compound; system; functional; shortest Ta-Rh distance [Å]; Bader charge of the Ta solute [e]; expansion normal to the boundary, relative to the clean one [Å]
Ta at the Σ3 (111)[1-10] symmetric tilt grain boundary (coherent twin) in fcc Rh; substituting for Rh, 3.2 solute atoms per nm²; r²SCAN; 2.68; 1.61; 0.05